Calculated properties

With r²SCAN, we obtain for β-Ga₂O₃:Ce (C2/m, [Ce] = 9.5×10²⁰ cm⁻³, on 2.5% of Ga sites) (periodically repeated neutral dopants, site with 6 O neighbors, r2SCAN lattice constants of the pristine host, no SOC) (remark: not checked against measurements; dopant states pin the Fermi level, so the carrier count is an estimate) a mean energy of the lowest majority-spin Ce f level in the conduction band (above the valence band edge) of 3.58 eV, a bottom of the lowest majority-spin Ce f level in the conduction band (above the valence band edge) of 3.57 eV, a top of the lowest majority-spin Ce f level in the conduction band (above the valence band edge) of 3.58 eV, a filling of the lowest majority-spin Ce f level in the conduction band of 81 % and a share on Ce of the lowest majority-spin Ce f level in the conduction band of 97 %.
Calculations on InGaZnO4 (R3m) with Ce on 25% of the In sites (3.1×10²¹ cm⁻³) (crystal with Ga and Zn in separate layers, periodic array of neutral dopants, at the undoped r2SCAN lattice, no spin-orbit coupling) with LAK on r²SCAN geometries (remark: not checked against measurements; dopant states pin the Fermi level, so the carrier count is an estimate) yield a mean energy of the lowest majority-spin Ce f level in the conduction band (above the valence band edge) of 2.89 eV, a bottom of the lowest majority-spin Ce f level in the conduction band (above the valence band edge) of 2.86 eV, a top of the lowest majority-spin Ce f level in the conduction band (above the valence band edge) of 2.95 eV, a filling of the lowest majority-spin Ce f level in the conduction band of 82 % and a share on Ce of the lowest majority-spin Ce f level in the conduction band of 97 %.